PBEsol0 run on ordered Ga0.25Al0.75P (No. 25), biaxial ε∥ = -0.75% in (100) ∥ {110}_cubic finished: calculated largest spacing between adjacent energy levels near the Fermi level = 2.749 eV, calculated energy gap between occupied and unoccupied states = 2.749 eV
TM run on NbZnF6 (No. 149), neutral niobium self-interstitial (Nb_i), 24-site supercell, all Δμ = 0 relative to the elemental phases (remark: doubtful: it includes the strain energy of another functional's geometry) finished: defect formation enthalpy ΔHf = 0.59 eV
HSE12s run on Ag4Au3 (010) (No. 71), 10.2 Å thick finished: density of states within about 0.2 eV of the Fermi energy = 0.235 states/eV per atom
r2SCAN+D3(BJ)-ATM run on RuMo2Ti2 (No. 139) finished: density of states within about 0.2 eV of the Fermi energy = 0.470 states/eV per atom
MS-B86bl run on KAg3Te2 (C2/m), (110) surface, 13.0 Å film finished: electron affinity = 3.08 eV
HSE run on Zr3Ti3NiSb2 (P31m), V substituting for Ti, 1 in 9 finished: density of states within about 0.4 eV of the Fermi energy = 0.571 states/eV per atom
HSE run on La2CaSe4 (No. 10), neutral hydrogen at an interstitial site (H_i), 28-site supercell, all Δμ = 0 relative to the elemental phases (remark: doubtful: it includes the strain energy of another functional's geometry) finished: defect formation enthalpy ΔHf = 1.42 eV
r2SCAN+rVV10 run on MoFr2OCl5 (No. 107), neutral chlorine self-interstitial (Cl_i), simulation box of 36 atoms (remark: doubtful: the moment doesn't fit the electron count, so bands are partly filled on this k-mesh) finished: cell spin magnetic moment = 3.783 μB, largest single-site spin moment (m_max) = 0.421 μB
mTASK run on CdBeSe2 (100) (No. 31), 5.8 Å thick finished: calculated bandgap energy = 3.54 eV
r²SCAN run on chalcopyrite-type ZnSiP2, cobalt incorporated on the zinc sublattice (Co_Zn), 1 in every 8 substituted finished: substitution energy E_sub = 0.80 eV
HSE run on Rh2ZrSc (No. 123), titanium incorporated on the scandium sublattice (Ti_Sc), 1 in every 8 substituted finished: density of states within about 0.4 eV of the Fermi energy = 0.588 states/eV per atom
GGA-PBEsol run on ordered In0.8Al0.2P0.6Sb0.4 (No. 44) (remark: doubtful: it relaxed to a cell whose proportions differ from the given one's by over 8%) finished: volume = 27.7 Å³/atom
GFN1-xTB (tight binding) run on Si5C (No. 10), neutral silicon vacancy (V_Si) (site 1 of 5), simulation box of 24 atoms finished: density of states within about 0.4 eV of the Fermi energy = 0.322 states/eV per atom
r²SCAN run on BiCuPd6 (No. 123), neutral copper antisite on the palladium site (Cu_Pd) (next to 2 Bi, 2 Cu and 8 Pd), simulation box of 32 atoms finished: average outward displacement of the defect's nearest neighbors = -0.033 Å, maximum host-atom displacement = 0.096 Å
HSE run on full-Heusler SnPd2Y (110), 9.5 Å thick finished: work function Φ = 3.37 eV
PET-OMAD-S (machine-learned potential) run on BiSnPt2 (No. 59) finished: Voigt–Reuss–Hill shear modulus = 38.20 GPa, E_Hill = 103.8 GPa, Poisson's ratio (Hill) = 0.358, aggregate compressional wave velocity VP = 3.510 km s⁻¹, vt (polycrystal) = 1.651 km s⁻¹, Debye temperature derived from elastic moduli = 199.7 K
rVV10 run on ScBi2SbSe6 (Cm) finished: formation energy per atom = -0.66 eV/atom
MACE-MPA-0 (machine-learned potential) run on AgPdZr (No. 107) finished: bulk modulus K = 135 GPa
r²SCAN run on Sc2C (11-20) (No. 164), 11.5 Å thick finished: mean nearest-neighbour (NN) spacing = 2.195 Å, separation of the film's two opposite outermost atomic planes = 9.834 Å, shortest nearest-neighbor distance = 2.115 Å
GGA-PBEsol run on Pt4Au, (101) film, about 10 Å thick ({531} on the underlying cubic axes), with Cu for the outermost Pt finished: density of states within about 0.2 eV of the Fermi energy = 1.202 states/eV per atom
PET-MAD-S 1.6 (machine-learned potential) run on Al4CuAg3La2 (No. 115) finished: Voigt–Reuss–Hill shear modulus = 31.84 GPa, E_Hill = 84.22 GPa, single-crystal elastic constant C11 = 135.4 GPa, single-crystal elastic constant C12 = 34.27 GPa, single-crystal elastic constant C13 = 65.30 GPa, single-crystal elastic constant C33 = 112.5 GPa
rVV10 run on Nb2ZrTe6 (No. 12), two-dimensional structure, 1-layer-thick film finished: calculated bandgap energy = 0.00 eV
HSE run on Ba2SO5 (No. 5) finished: volume = 18.3 Å³/atom
r2SCAN+SOC run on Ir3La7 (No. 186), neutral iridium antisite on the lanthanum site (Ir_La) (site 3 of 3), supercell size: 40 atoms, chemical potential limit: La-rich (remark: doubtful: it includes the strain energy of another functional's geometry) finished: defect formation enthalpy ΔHf = 2.91 eV
r²SCAN run on CuKRbAs (No. 40) finished: volume = 29.5 Å³/atom
GGA-PBEsol run on Fe5Co3B8 (Cm), Pt substituting for Co (site 1 of 2), 1 in 6 finished: substitution energy E_sub = 1.39 eV
PBEsol+DMFT run on GaFe4WV2 (No. 47) finished: largest paramagnetic-state d-shell local moment at long times = 1.441 μB, instantaneous d-shell moment (maximum over sites) = 2.101 μB
r²SCAN run on CoO8Cl2 (No. 148), two-dimensional structure, 1-layer-thick film finished: net magnetization = 0.27 Bohr magnetons per atom
HSE run on BeZn3Se4 (R3m), (11-20) surface, 3.9 Å film finished: mean nearest-neighbour (NN) spacing = 2.291 Å, separation of the film's two opposite outermost atomic planes = 2.469 Å, shortest nearest-neighbor distance = 2.133 Å
r²SCAN run on W4VSi3 (100) (No. 140), 9.6 Å thick finished: work function Φ = 4.75 eV
HSE run on IrSr3N3 (No. 176), oxygen incorporated on the nitrogen sublattice (O_N), 1 in every 12 substituted finished: density of states within about 0.4 eV of the Fermi energy = 0.285 states/eV per atom
HSE run on AuV4SiC2 (No. 187) finished: density of states within about 0.4 eV of the Fermi energy = 0.476 states/eV per atom